{"formula": "Pb₃Sn₂SeTe₄", "sg": "R-3m, no. 166", "case": "+1.6% biaxial strain in the (11-20) plane", "xc": "HSE06", "calculated direct band gap [eV]": 0.704, "energy relative to the unstrained structure [meV/atom]": 4.464, "mean in-plane stress σ_∥ (positive = tensile) [GPa]": 1.335}
{"formula": "CdZn3SnO6", "sg": "R3m", "xc": "HSE06", "calculated direct band gap [eV]": 1.477, "hole effective mass m_h* harmonically averaged over directions [m0]": 0.801}
{"formula": "Rb₂Cu₂HfS₄", "sg": "C222, no. 21", "case": "+3% uniaxial strain along [001]", "xc": "PBEsol", "calculated direct band gap [eV]": 2.189}
{"formula": "TiSi2C3", "sg": "P63mc", "xc": "HSE06", "calculated direct band gap [eV]": 2.331}
{"formula": "2H-SiC", "sg": "P6₃mc, no. 186", "case": "+2.25% shear strain between [11-20] and [1-100]", "xc": "DD-RSH-CAM", "calculated direct band gap [eV]": 5.292, "experimental value": "unstrained SiC (3C, F-43m): smallest direct gap = 6.0 eV (298 K)"}
{"formula": "MnAlSn", "sg": "Pnma, no. 62", "xc": "HSE06", "calculated direct band gap [eV]": 1.913}
{"formula": "Cu2ZrSe3", "sg": "C2/m", "xc": "HISS+SOC", "calculated direct band gap [eV]": 1.593}
{"formula": "Ag₂ZnSnS₃Se", "sg": "P1, no. 1", "xc": "HSEsol", "calculated direct band gap [eV]": 1.429}
{"formula": "Te₂O₂I₇Br", "sg": "P1, no. 1", "case": "on the lattice of W2O2I7Br", "xc": "rVV10", "calculated direct band gap [eV]": 0.385}
{"formula": "Ba₂Ag₅LaSe₅S", "sg": "Cm, no. 8", "xc": "HSE06", "calculated direct band gap [eV]": 2.118, "hole effective mass m_h* harmonically averaged over directions [m0]": 0.592}
{"formula": "SrCaLi2P2", "sg": "P-3m1", "xc": "M05-2X", "calculated direct band gap [eV]": 4.328}
{"formula": "Ca₃ZnN₂O", "sg": "P4/mmm, no. 123", "xc": "HSE06", "calculated direct band gap [eV]": 2.144}
{"formula": "Bi3InS6", "sg": "R3m", "case": "+1.5% biaxial strain in the (0001) plane", "xc": "rVV10", "calculated direct band gap [eV]": 0.546}
{"formula": "Al₅As₂Sb₃", "sg": "R3m, no. 160", "xc": "rMS-RPBEl", "calculated direct band gap [eV]": 0.843}
{"formula": "BaPb₂O₃", "sg": "Imma, no. 74", "case": "on the lattice of BaSn2O3", "xc": "DSH", "calculated direct band gap [eV]": 2.599}
{"formula": "TiSe₃", "sg": "P2₁/m, no. 11", "case": "+2.4% shear strain between [010] and [100]", "xc": "r2SCAN+D3(BJ)", "remark": "doubtful: the gap is so narrow that the bands may be crossed or inverted", "calculated direct band gap [eV]": 0.192}